| compound | symmetry | case | functional | remark | result |
|---|---|---|---|---|---|
| monoclinic hafnia | - | nearest-neighbor Ta$_{\mathrm{Hf}}$–Si$_{\mathrm{Hf}}$ pair, charge 0, spin 1/2, about C1 symmetry, nucleus: O with 1 Si at 1.67 Å and 2 Hf at 2.13 to 2.18 Å, 1.67 Å from the atom with the most spin | r2SCAN on HSE06 geometries | in a test radical the isotropic part was over 25% off the all-electron value | isotropic hyperfine interaction with the oxygen-17 nucleus -68.5 MHz; ¹⁷O dipolar hyperfine coupling T (A∥ = a$_{iso}$ + 2T) -8.76 MHz |
| α-Al2O3 | R-3c | Ca on Al's site next to Cl on O's site, charge +2, spin 1, about C1 symmetry, nucleus: O with 4 Al at 1.88 to 2.11 Å and 1 O at 2.13 Å, 7.16 Å from the atom with the most spin | PBEsol on HSE06 geometries | - | isotropic hyperfine interaction with the oxygen-17 nucleus -17.4 MHz; ¹⁷O dipolar hyperfine coupling T (A∥ = a$_{iso}$ + 2T) -30.6 MHz; ¹⁷O quadrupole coupling constant -6.09 MHz; net unpaired spin inside the atomic Voronoi polyhedron 0.383 electrons |
| monoclinic zirconium dioxide | P2$_{1}$/c | nearest-neighbor Nb$_{\mathrm{Zr}}$–F$_{\mathrm{O}}$ pair, charge +1, spin 1/2, on the O site with 3 Zr at a mean 2.09 Å, about C1 symmetry, nucleus: O with 1 Nb at 2.08 Å and 3 Zr at 2.19 to 2.29 Å, 2.08 Å from the atom with the most spin | PBEsol on HSE06 geometries | - | isotropic hyperfine interaction with the oxygen-17 nucleus 2.83 MHz; ¹⁷O dipolar hyperfine coupling T (A∥ = a$_{iso}$ + 2T) -4.04 MHz; ¹⁷O quadrupole coupling constant -1.60 MHz; net unpaired spin inside the atomic Voronoi polyhedron 0.033 electrons |